{"compound": "Mg2ZrRh4In", "space_group": "P4/mmm", "method": "PET-OMat-S (machine-learned potential)", "formation energy [eV per atom]": -0.7}
{"compound": "MoSi4Ti", "space_group": "F222", "method": "PET-OMat-S (machine-learned potential)", "formation energy [eV per atom]": -0.5}
{"compound": "AsTiV", "space_group": "P4/nmm", "method": "DFT (r2SCAN)", "formation energy [eV per atom]": -0.5}
{"compound": "Al6AsN2P2Sb", "space_group": "P1", "method": "hybrid DFT (HSE06)", "formation energy [eV per atom]": -0.6}
{"compound": "BrK3O4", "space_group": "I4/mmm", "method": "r²SCAN-L", "formation energy [eV per atom]": -1.1}
{"compound": "Cu3Si", "space_group": "P4/mmm", "method": "DFT (LDA)", "remark": "doubtful: it includes the strain energy of another functional's geometry", "formation energy [eV per atom]": -0.1, "expt.": "Cu3Si (phase not stated): formation enthalpy = -13.6 kJ/mol, or -0.0352 eV/atom"}
{"compound": "Zr3RhPd2Al3", "space_group": "P-62m", "method": "DFT (r2SCAN)", "formation energy [eV per atom]": -0.8}
{"compound": "N2TaY", "space_group": "P63/mmc", "method": "PET-OMat-S (machine-learned potential)", "formation energy [eV per atom]": -1.5}